Q: What does DD-PBE0 on HSE06 geometries give for Al replacing Ge in tetragonal GeO2 (charge 0, spin 1/2, about Cs symmetry, nucleus: Ge with 6 O at 1.83 to 2.02 Å, 2.02 Å from the atom with the most spin)?
A: The quadrupole coupling eQVzz/h of ⁷³Ge is -21.8 MHz and the net spin on the atom (in its Voronoi cell) is -0.008 electrons.